Ag2MnS4Sn (I-42m), biaxially strained by +2% in the (001) plane by revTPSS => total magnetic moment per atom 0.62 μ_B/atom